Calculations on O interstitial near the amorphous HfO<sub>2</sub>/amorphous In<sub>2</sub>O<sub>3</sub> interface (a-In<sub>2</sub>O<sub>3</sub> side, 6.8 Å from interface 1, nearest neighbors 1 In and 2 O (q = +2), 4 In (q = -2)) with HISS (remark: one site in one model; shallow levels aren't counted; includes a wider rearrangement of the stack; the defect moves or rebonds away from this site; its depth differs with its charge) yield a stable charge with the Fermi level at the VBM of amorphous In2O3 of 2 e and a stable charge with the Fermi level at the CBM of amorphous In2O3 of -2 e.

Calculations on a Mg vacancy defect in MgO (magnesium oxide) (total magnetic moment 1 μB for q = -1 and 0 μB for q = -2) with DD-r²SCAN yield a mass-weighted displacement ΔQ between the charge states (-1/-2) of 1.69 amu^½ Å and a largest displacement of an atom between the charge states (-1/-2) of 0.16 Å.